DFT results

r2SCAN gives interstitial C near the SiO2/4H-SiC interfaces on both polar faces (model 3) (a-SiO2 on 4H-SiC(0001), Si face, interface 1, 4.9 Å into the SiO2, neighbours 1 O, 1 Si at q = +2, 1 O, 2 Si at q = -1) (remark: one site in one model; includes a wider rearrangement of the stack; the same calculation in HSE06 missed its lab check) an effective electron correlation energy, U_eff, of the defect in charge state 0 of 2.31 eV. HSE06 on r²SCAN geometries gives an O atom (bonded to 2 In and 1 Zn; 2.46 Å from the defect) at interstitial H (charge -1; as H on metal; nearest metals In at 1.8 Å, In at 1.9 Å, In at 2.7 Å, In at 3.0 Å and Zn at 3.2 Å) in amorphous In-Ga-Zn-O (In:Ga:Zn = 3:2:1) (remark: such values missed their lab check; a learned potential made the glass; usually not the lowest form at this charge) a ¹⁷O NMR quadrupolar coupling parameter C_Q of 3.02 MHz. HSE06 gives Rh incorporated on the Ba sublattice (Rh_Ba) in tetragonal barium titanate (remark: the perfect host is probably unstable at 0 K) a nearest-neighbour Rh–O distance, charge state +3 of 1.86 Å, an off-center displacement of Rh (charge state +3) of 1.08 Å, a nearest-neighbour Rh–O distance, charge state +2 of 1.88 Å, an off-center displacement of Rh (charge state +2) of 1.04 Å, a nearest-neighbour Rh–O distance, charge state +1 of 1.90 Å and an off-center displacement of Rh (charge state +1) of 1.03 Å. r2SCAN gives a single C atom inserted into amorphous W36Si14N50 (in one cell, at the highest saddle of the easiest endless path, with nearby atoms N 1.29, W 2.18, W 2.28 Å away) (remark: a learned potential made the glass) a net Bader charge of the carbon atom of 0.27 e, an approx. partial volume V_C of 7.9 Å^3 and a max. displacement u_max of the host atoms (reached by N) of 0.76 Å. r2SCAN predicts that S on As's site next to interstitial H in CuAu-I ordered InGaAs2 (P-4m2) (In and Ga in alternate (001) planes (the real alloy is mostly random), charge 0, Cs symmetry, atom: the defect's H, with 1 Ga as neighbours) has a highest single-atom vibrational wavenumber with all other atoms frozen of 1691 cm⁻¹, an Einstein-oscillator wavenumber ν̃_E for one atom vibrating along its second-stiffest axis in an otherwise rigid lattice of 784 cm⁻¹ and an Einstein wavenumber along the softest principal axis (all other atoms fixed) of 694 cm⁻¹. r²SCAN+rVV10 gives BCl3 adsorption on GaAs(110) bearing Ga–OH and As–H terminations, one per top atom (associative (non-dissociative) adsorption at 0.74 nm⁻²) (remark: the surface is metastable, as it has a lower form; at best metastable, as a reacted form is lower in r2SCAN+rVV10) a Q_Bader(adsorbate), net of -0.03 e and a ΔE_vac on adsorption of 0.86 eV. PBEsol predicts that the band of the Hf-O stretch of O bonded to Hf and In (mixed with the motion of the slab's own bonds; one mode per cell) at the reacting site after the step Hf-O-H* + InMe3 → Hf-O-InMe2* + CH4 (earlier: HfCl4 binds at O-H and loses Cl as HCl, then H2O replaces the grafted group's Cl with OH, releasing HCl (three times)) on Q³ α-cristobalite SiO2(101) surface (4.9 SiOH nm⁻²) (supercell cross-section 1.6 nm²) (remark: such values missed their lab check in r2SCAN+rVV10; noisy force constants; the product may have lower forms; less sure, as it couples to atoms that were held) has a harmonic vibrational frequency of 659 cm⁻¹. r2SCAN predicts that a Si dangling bond with three N back-bonds plus an added H atom near the interface between Si3N4 and the polar faces of GaN (interface 2 between GaN (N face, (000-1)) and amorphous Si3N4, 5.1 Å into the Si3N4) (remark: one site in one model; shallow levels aren't counted; a lower structure may be missing; a form with H as a separate proton is probably lower) has an equilibrium defect charge state across the full band gap of GaN of 0.00 e. PBEsol gives polar orthorhombic (Pca21) HfO2 with Ce on 6.25% of the cation sites (epitaxially strained to the (001) plane of the polar phase at +1% biaxial strain, in its own lowest-energy orientation, single Hf30Ce2O64 SQS) (remark: not checked against measurements) a minimum pseudocubic lattice parameter of 5.018 Å, a b_pc (a_pc ≤ b_pc ≤ c_pc) of 5.096 Å and a length of the longest pseudocubic cell edge of 5.300 Å. harmonic transition-state theory on rev-vdW-DF2 gives Zn(C2H5)2* dissociation into Zn(C2H5)* and C2H5* on Br-precovered Mo(110) (5.3 Br/nm²) (cell cross-section 1.12 nm^2) (remark: this method missed its lab check on clean surfaces' barriers; the layer rearranges into a higher form than its reference, and a lower one may exist; may be too fast, as any rise to the separated fragments isn't counted) a log10 k_fwd (s⁻¹) at 200 °C of 12.0, a log10 k_fwd (s⁻¹) at 300 °C of 12.1, a log10 k_fwd (s⁻¹) at 400 °C of 12.3 and a log10 of the reactive sticking coefficient at 300 °C, neglecting site blocking by the layer of 0.0. harmonic transition-state theory on optB88-vdW//rev-vdW-DF2 gives the reaction ScBr3* + Al* → ScBr2* + AlBr* on Al/Sc-terminated Al3Sc(111) precovered with 16.4 Al per nm² (cell cross-section 1.16 nm^2) (remark: the same calculation in rev-vdW-DF2 missed its lab check on clean surfaces' barriers; the surface itself rearranges; the layer rearranges into a lower form than its reference; an adsorbed state may be short-lived; may be too fast, as any rise to the separated fragments isn't counted) a log10 of the forward rate constant in s⁻¹ at 200 °C, per site at unit coverages of 6.3, a log10 of the forward rate constant in s⁻¹ at 300 °C, per site at unit coverages of 7.4 and a log10 of the forward rate constant in s⁻¹ at 400 °C, per site at unit coverages of 8.2. r²SCAN on r²SCAN+rVV10 geometries predicts that a surface N atom (bonded to H and Si, and to O of the adsorbate; 1.2 Å below the adsorbate-free surface's top heavy atom) beside adsorbed atomic O on β-Si3N4(0001) slab with 6.0 F and 6.0 NH per nm² on its surface (at a coverage of 0.67/nm²) (remark: a bond of the surface opens) has a ground-state Bader charge of N of -1.05 e and a Bader charge of N with the core hole (hole charge included) of -0.95 e.